Simulation summary

Mg2Si in P-62m by DFT-r2SCAN => net magnetic moment 0.00 μB/atom